{"compound": "Ti4Nb4Mo4Co3Cu", "space_group": "P-43m", "method": "MACE-MPA-0 (machine-learned potential)", "incompressibility [GPa]": 189}
{"compound": "tetragonal ScPSe", "space_group": "P4/nmm, tetragonal", "system": "As_P, 12.5% As substitution", "method": "HSE06", "calculated largest energy gap near the Fermi level [eV]": 0.402, "calculated energy separation between the highest filled and lowest empty states [eV]": 0.402}
{"compound": "(101)-oriented tetragonal Ag4Sn surface", "space_group": "I4/m, tetragonal", "system": "film 10.6 angstroms in thickness", "method": "r²SCAN", "mean NN distance [Å]": 2.828, "separation of the film's two opposite outermost atomic planes [Å]": 9.389, "separation of the closest pair of atoms [Å]": 2.760}
{"compound": "GeSi11", "space_group": "R3", "system": "neutral Si-on-Ge antisite, 48-atom cell, Si-rich", "method": "r2SCAN+rVV10", "energy of formation [eV]": 0.2}
{"compound": "tetragonal BaRh2Ge2", "space_group": "I4/mmm, tetragonal", "method": "PET-OMAD-S (machine-learned potential)", "V/N [Å³/atom]": 21}
{"compound": "(001)-oriented tetragonal VCr2 surface", "space_group": "I4/mmm, tetragonal", "system": "film 4.3 angstroms in thickness", "method": "LDA", "remark": "doubtful: it includes the strain energy of another functional's geometry", "γ_surf [J m-2]": 4.3}
{"compound": "triclinic Ta5Pd", "space_group": "P-1, triclinic", "method": "HSE12s", "V/N [Å³/atom]": 17}
{"compound": "Ti3V2C5", "space_group": "C2/m", "system": "(010) surface, 6.3 Å film", "method": "r2SCAN+rVV10", "vacuum work function [eV]": 4.1}
{"compound": "(11-20)-oriented trigonal Sr2NiCu3Si2 surface", "space_group": "P3m1, trigonal", "system": "film 10.2 angstroms in thickness", "method": "HSE03", "vacuum work function [eV]": 3.3}
{"compound": "tetragonal Ca2Ru3CoB4", "space_group": "P-4m2, tetragonal", "method": "r²SCAN", "cell parameter a [Å]": 3.892, "cell length c [Å]": 9.792}
{"compound": "(100)-oriented tetragonal Cs2HgSnTe4 surface", "space_group": "I-42m, tetragonal", "system": "film 4.5 angstroms in thickness", "method": "r²SCAN", "VBM depth below vacuum [eV]": 5.2}
{"compound": "tetragonal Ba2Au5Sb2As", "space_group": "P-4m2, tetragonal", "method": "PET-OMat-S (machine-learned potential)", "arithmetic mean of the Voigt and Reuss shear moduli [GPa]": 10.76, "E_Hill [GPa]": 30.38, "stiffness matrix element C11 [GPa]": 89.38, "stiffness matrix element C12 [GPa]": 44.42, "stiffness matrix element C13 [GPa]": 40.90, "stiffness matrix element C33 [GPa]": 85.10}
{"compound": "orthorhombic Al4NP2As", "space_group": "Pmm2, orthorhombic", "method": "r²SCAN", "V/N [Å³/atom]": 18}
{"compound": "monoclinic NbMo2Se6", "space_group": "Cm, monoclinic", "system": "2D slab, thickness 1 layer", "method": "r2SCAN+D3(BJ)-ATM", "vacuum work function [eV]": 5.5}
{"compound": "NiAgSe3", "system": "(010)-cut slab, slab thickness of about 12 Å, surface indexed in the ordered cell", "method": "r²SCAN", "DOS within ~0.2 eV of EF [states/eV per atom]": 0.678}
{"compound": "(11-20)-oriented trigonal CoPt2Ni3 surface", "space_group": "P3m1, trigonal", "system": "film 5.3 angstroms in thickness", "method": "r²SCAN", "calculated bandgap energy [eV]": 0.0}
{"compound": "cubic YScAuAg", "space_group": "F-43m, cubic", "system": "neutral V_Sc, supercell size: 32 atoms, reference: pure elements", "method": "r2SCAN+D3(BJ)-ATM", "energy of formation [eV]": 1.5}
{"compound": "orthorhombic ordered ZnTe0.5Se0.5", "space_group": "Pmc21, orthorhombic", "method": "Stillinger-Weber (force field)", "Debye temperature from elastic constants [K]": 272.4}
{"compound": "tetragonal TiNbMoAl5", "space_group": "P4/mmm, tetragonal", "system": "neutral V_Al (next to 6 Al, 2 Mo, 2 Nb and 2 Ti), supercell size: 32 atoms, reference: pure elements", "method": "rev-vdW-DF2", "remark": "doubtful: it includes the strain energy of another functional's geometry", "energy of formation [eV]": 1.9}
{"compound": "cubic NpPd3", "method": "r²SCAN", "DOS within ~0.4 eV of EF [states/eV per atom]": 0.889, "maximum spin magnetic moment on a single atom [μB]": 3.622, "experiment": "ordered moment 2 μB (for Np, 4.2 K)"}
{"compound": "Mg2CdN2", "space_group": "I4/mmm", "system": "(110) surface, 8.8 Å film", "method": "r²SCAN", "mean NN distance [Å]": 2.103, "separation of the film's two opposite outermost atomic planes [Å]": 7.230, "separation of the closest pair of atoms [Å]": 2.067}
{"compound": "rhombohedral K4BeP2", "space_group": "R-3m, rhombohedral", "system": "Ge_P, sublattice concentration 1/14", "method": "HSE06", "remark": "doubtful", "calculated largest energy gap near the Fermi level [eV]": 0.817}
{"compound": "hexagonal Ga2AlN2P", "space_group": "P63mc, hexagonal", "system": "neutral V_N (next to 1 Al and 3 Ga), supercell size: 36 atoms, reference: pure elements", "method": "MACE-MPA-0 (machine-learned potential)", "energy of formation [eV]": 3.0}
{"compound": "tetragonal Pt2CuAl", "space_group": "P4/mmm, tetragonal", "system": "Ni_Cu, sublattice concentration 1/8", "method": "r2SCAN+rVV10", "ΔE_sub [eV]": 0.2}
{"compound": "orthorhombic Mo3Rh5", "space_group": "Amm2, orthorhombic", "system": "neutral V_Rh (site 1 of 3), 32-atom simulation cell, Mo-rich chemical potentials", "method": "PBEsol", "energy of formation [eV]": 2.5}
{"compound": "(010)-oriented monoclinic MgAuBiTe3 surface", "space_group": "P21/m, monoclinic", "system": "film 8.8 angstroms in thickness", "method": "PBEsol", "VBM depth below vacuum [eV]": 5.2}
{"compound": "RbSr2TaO5", "space_group": "Immm", "system": "(010) surface, 12.5 Å film", "method": "HSE03+SOC", "electron affinity (EA) [eV]": 2.7}
{"compound": "ScRhCu2", "space_group": "P4/mmm", "system": "Ru substituting for Rh, 1 in 8", "method": "r2SCAN+rVV10", "ΔE_sub [eV]": 0.9}
{"compound": "(101)-oriented tetragonal MnFe2Co3 surface", "space_group": "P4/mmm, tetragonal", "system": "film 10.7 angstroms in thickness", "method": "HSE06", "vacuum work function [eV]": 3.8}
{"compound": "Zn3Al2O6", "space_group": "R3m", "system": "neutral Al interstitial, 44-atom cell", "method": "PBEsol", "remark": "doubtful", "net μ_spin per cell [μB]": 0.125, "maximum spin magnetic moment on a single atom [μB]": 0.012}
{"compound": "orthorhombic ordered Sn0.25Si1.25Ge0.5C", "space_group": "Pmm2, orthorhombic", "system": "neutral Ge_Sn, supercell of 48 atoms", "method": "HSEsol", "DOS within ~0.4 eV of EF [states/eV per atom]": 0.082}
{"compound": "tetragonal ordered Mg0.25Zn0.75Pd", "space_group": "P4/mmm, tetragonal", "system": "neutral V_Mg, supercell of 32 atoms", "method": "HSE12s", "DOS within ~0.4 eV of EF [states/eV per atom]": 0.189}